compound & case & functional & remark & result \\
\hline
low quartz (SiO2) & H interstitial defect, net spin moment: 0 μB for charge +1, 1 μB for charge 0 & r2SCAN & one charge is never the lowest (negative U) & ΔQ (+1/0) 4.24 amu^½ Å; maximum atomic displacement between charge states +1 and 0 1.51 angstrom \\
monoclinic HfO2 & complex of Hf-site Nb and an O monovacancy, O site with Hf coordination number 3 and average bond distance 2.08 Å, supercell moment 1 μB for charge +2, 0 μB for charge +1 & HSE06 & - & ΔQ (+2/+1) 3.50 amu^½ Å; maximum atomic displacement between charge states +2 and +1 0.16 angstrom \\
beta-Si3N4 & complex of Si-site B and a H interstitial defect, μ_tot(q = -1) = 1 μB, μ_tot(q = -2) = 0 μB, q = -1 in a metastable atomic configuration & r2SCAN & it has rearranged away from the named sites; one charge is never the lowest (negative U); the pair isn't bound at some charges & ΔQ (-1/-2) 0.97 amu^½ Å; maximum atomic displacement between charge states -1 and -2 0.10 angstrom \\